Simulation summary

TaN (space group P-6m2), Ar migration by the interstitial mechanism, at rest Ar takes a site of N and pushes that atom out, at the highest saddle for diffusion along [001], Ar next to 3 N and 6 Ta; r²SCAN; shortest Ar-N distance 2.08 Å; shortest Ar-Ta distance 2.34 Å; distance of Ar from the nearest ideal N site 1.70 Å; length of Ar's hop 2.18 Å